Computed values

| formula | case | method | remark | result |
|---|---|---|---|---|
| bare W(110) | C atom (in C2H6N; bonded to 3 H and N; one of 2 alike) of reacted Ta(NMe2)5 (split into C8H24N4Ta (on W) and C2H6N (on W)), coverage 0.88 per nm² | r²SCAN ΔSCF on r²SCAN+rVV10 geometries | not checked against measurements; other products may be lower | C 1s binding energy shift relative to C bonded to 3 H and N in gas-phase Ta(NMe2)5, with the work function of the adsorbate-free surface added -0.35 eV; initial-state part of the C 1s shift (relative to C bonded to 3 H and N in gaseous Ta(NMe2)5, after adding the adsorbate-free surface's work function) 2.10 eV; final-state (screening) part of the C 1s shift (relative to C bonded to 3 H and N in gaseous Ta(NMe2)5, after adding the adsorbate-free surface's work function) -2.45 eV |
| Ru(0001) fully covered with fcc-site H | C atom (in C4HF6; bonded to 3 F and C) of reacted hexafluorobutadiene (turned into C4HF6 (with H from the slab, on Ru)), surface coverage 0.99 nm⁻² | RPBE ΔSCF on r²SCAN+rVV10 geometries | not checked against measurements; other products may be lower | C 1s binding energy shift with respect to C bound to 2 F and another C in gaseous C4F6 (adsorbate-free surface's work function added) 0.12 eV |